DFT results

formula  system  functional  remark  result
the aqueous cleavage of the Ge-F bond of [GeF4-F]⁻ by water (helped by HF)  3 further explicit waters, etchant at 1 mol/L, associative path  LC-ωPBE-D3(BJ)/SMD//B3LYP-D4  this method missed its lab check  Gibbs free energy barrier at 25 °C (largest rise from the reactants or any preceding minimum, including off-path minima) 70.9 kJ mol⁻¹; lg(k/s⁻¹) per bond from Eyring theory at 25 °C and c(etchant) = 1 mol/L 0.4
single W atom adsorbed on Ag(110)  -  r2SCAN+rVV10  this method missed its lab check on metal adatoms; one such structure, met by chance  adsorption energy relative to the gas-phase atom after incorporation into or restructuring of the surface -3.728 eV
SiO2(101)-supported Rh_6 (α-cristobalite phase, 2.4 –OSiMe3 and 2.4 –OH per nm² of surface)  best structure from the search, no reaction with the substrate  r2SCAN+rVV10  this method missed its lab check; may include a change of the surface itself; an atom lies within the surface; includes a change of depth between the clusters; rests on an intact structure that is metastable against reacting with the surface  E_4 + E_2 − E_N (adsorbed clusters, N the total number of atoms) 3.12 eV
SiH4 adsorbed on Si-terminated tetragonal MoSi2(112) precovered with 3.6 (Cp) per nm²  1.65 nm² cell  RPBE//rev-vdW-DF2  the same calculation in rev-vdW-DF2 missed its lab check on clean surfaces; the search may have missed a lower arrangement of the layer; the clean surface's cell may differ in width  change in adsorption energy relative to the clean surface (positive = weaker binding) 0.08 eV